Calculated properties

1. tetragonal TaNi14Ga (P4/mmm), point defect Mn_Ni (site 1 of 5), 1 out of 28: PET-OMat-S (machine-learned potential) energy of substitution -0.7 eV
2. Bi2S2Se, point defect I_Se in a sheet, 1 out of 7: HSE06 (remark: doubtful: it includes the strain energy of another functional's geometry) energy of substitution 1.1 eV
3. monoclinic Mg2SnSiN4 (P2_1), point defect As_N (site 4 of 4), 1 out of 16: optB88-vdW (remark: doubtful: it includes the strain energy of another functional's geometry) energy of substitution 2.6 eV
4. tetragonal Be2SnSiAs4 (I-4), point defect Mg_Be (site 2 of 2), 1 out of 10: PBEsol energy of substitution -0.2 eV
5. tetragonal RuCo4Si5 (P4/mmm), point defect Ni_Co (next to 5 Co, 1 Ru and 8 Si), 1 out of 16: PBEsol energy of substitution 0.3 eV
6. orthorhombic MgNiSn2 (Cmmm), point defect Fe_Ni, 1 out of 9: PBEsol energy of substitution 0.9 eV
7. monoclinic Bi2Si2O7 (C2/m), point defect In_Si, 1 out of 6: SCAN (remark: doubtful: it includes the strain energy of another functional's geometry) energy of substitution 6.3 eV
8. monoclinic GaTe (C2/m), Sn substituting for Te (site 3 of 3), 1 in 18: MS1 (remark: doubtful: it includes the strain energy of another functional's geometry) energy of substitution 2.4 eV
9. orthorhombic AgSe3I (Pmna), point defect Br_Se (3-fold site), 1 out of 24: HSE06 energy of substitution 0.8 eV
10. hexagonal WMoCrC3 (P-6), point defect Ni_Cr, 1 out of 6: r2SCAN (remark: doubtful) energy of substitution 2.6 eV
11. YTi2Co3 (P4/mmm), Hf substituting for Ti, 1 in 8: PET-OMat-S (machine-learned potential) energy of substitution 0.1 eV
12. tetragonal EuZn11 (I4_1/amd), point defect Li_Zn (site 1 of 3), 1 out of 22: PET-OMat-S (machine-learned potential) energy of substitution -0.6 eV
13. triclinic SbAuF6 (P-1), point defect O_F (site 2 of 3), 1 out of 24: PBEsol energy of substitution 1.9 eV
14. Nb2SSe3 (P-6m2), Ta substituting for Nb (site 1 of 3), 1 in 12: r²SCAN+D3(BJ)-ATM+SOC (remark: doubtful: it includes the strain energy of another functional's geometry) energy of substitution 0.0 eV
15. InTe-I, point defect Hf_In (10-fold site), 1 out of 16: TM (remark: doubtful: it includes the strain energy of another functional's geometry) energy of substitution 0.6 eV
16. cubic Laves phase TiCo2, point defect Nb_Co, 1 out of 16: N12 energy of substitution 0.7 eV
17. Zr3Pd2Zn (P4mm), Au substituting for Pd (13-fold site), 1 in 8: r2SCAN energy of substitution 0.3 eV
18. monoclinic Ga3Al3P5As (P2), point defect Zn_Al (next to 1 As and 3 P), 1 out of 6: MS0 (remark: doubtful: it includes the strain energy of another functional's geometry) energy of substitution 1.9 eV
19. hexagonal Ba4SrInAl5 (P-6m2), point defect K_Ba (14-fold site), 1 out of 12: PET-OMAD-S (machine-learned potential) energy of substitution 1.1 eV
20. rhombohedral Ba2LaTaO6 (R-3), point defect K_La, 1 out of 4: r²SCAN+D3(BJ)-ATM (remark: doubtful: it includes the strain energy of another functional's geometry) energy of substitution 9.3 eV
21. chalcopyrite AgGaSe2 (I-42d), point defect Cd_Ga, 1 out of 10: LDA (remark: doubtful: it includes the strain energy of another functional's geometry) energy of substitution 0.9 eV
22. monoclinic ordered In0.25Ga0.75Sb (Pm), point defect Si_Ga (site 2 of 3), 1 out of 12: PBEsol (remark: doubtful) energy of substitution 1.1 eV
23. LiLuC2O6 (R-3), Hg substituting for Li, 1 in 4: vdW-DF-C09 (remark: doubtful: it includes the strain energy of another functional's geometry) energy of substitution 6.0 eV
24. wurtzite-stannite MgCu2SiS4, point defect Sb_Mg, 1 out of 4: OFR2 (remark: doubtful: it includes the strain energy of another functional's geometry) energy of substitution 4.1 eV
25. tetragonal HfTa2N (P4/nmm), point defect Sn_Hf, 1 out of 8: r²SCAN+SOC (remark: doubtful: it includes the strain energy of another functional's geometry) energy of substitution 5.3 eV
26. triclinic MgS2O7 (P-1), point defect Se_S (4-fold site), 1 out of 8: HSE06 energy of substitution 3.4 eV
27. rhombohedral YScO3 (R3), point defect La_Sc (site 2 of 2), 1 out of 8: PBEsol energy of substitution 0.2 eV
28. monoclinic Li2ZnGeS4 (Pc), point defect Bi_Ge, 1 out of 4: HSE06 energy of substitution 2.0 eV
29. V5Si3 (P63/mcm), Sb substituting for Si, 1 in 12: PBEsol energy of substitution 1.7 eV
30. orthorhombic Cu3VSe2Te2 (Cmm2), point defect P_Te, 1 out of 8: HSE06 (remark: doubtful: it includes the strain energy of another functional's geometry) energy of substitution 1.1 eV
31. trigonal SnBi4S7 (P-3m1), point defect As_S (site 2 of 4), 1 out of 21: optB86b-vdW (remark: doubtful: it includes the strain energy of another functional's geometry) energy of substitution 1.5 eV
32. rhombohedral ScFe2SnO6 (R3), point defect In_Sn, 1 out of 4: HSE06 (remark: doubtful: it includes the strain energy of another functional's geometry) energy of substitution -0.4 eV